Calculations on Cd3Mo (Pm-3m) with PET-OMat-S (machine-learned potential) yield a modulus of rigidity (Hill average) of 55.11 GPa, a Young's modulus (Voigt–Reuss–Hill average) of 142.5 GPa, an elastic stiffness coefficient c11 of 157.2 GPa, an elastic stiffness coefficient c12 of 93.83 GPa, an elastic stiffness coefficient c44 of 79.85 GPa and an isotropic Poisson ratio (VRH) of 0.293. Calculations on Sb5GaN4As2 (P31m) with PBEsol yield a wavenumber of the lowest-lying optical phonon at the Brillouin zone centre (negative if imaginary) of 37.33 cm^-1. Calculations on MoW2Si6 (C222) (-1.2% (100) biaxial strain) with PBEsol yield an atomic volume of 13.1 Å3/atom. With r2SCAN, we obtain for PbLiN (P4_2/mmc) an atomic volume of 16.9 Å3/atom. With PBE, we obtain for CuPb2TeO6 (Fm-3m) (remark: doubtful: a missing or small moment may come from starting with too little spin, or none) a mean density of states in a window of roughly ±0.2 eV centred on EF of 0.337 states/eV per atom. With LDA, we obtain for InBN2 (P3m1) an atomic volume of 10.2 Å3/atom. With PBE, we obtain for Ta3MnLi2O8 (R3m) (+3% [0001] uniaxial strain, lateral dimensions fixed) a mean density of states in a window of roughly ±0.4 eV centred on EF of 0.300 states/eV per atom, a spin polarization near EF of 3.67 %, a max. atomic spin moment ms of 4.417 μ_B, an energy relative to the unstrained structure of 4.801 meV per atom and a uniaxial normal stress (compression negative) of 4.109 GPa. Calculations on Sn2Ni2CuAg3 (P-4m2) (biaxially strained by +1.6% in the (001) plane, cell otherwise fixed) with BLYP (remark: doubtful: it relaxed to a cell whose proportions differ from the given one's by over 8%) yield a calculated energy gap of 0.00 eV.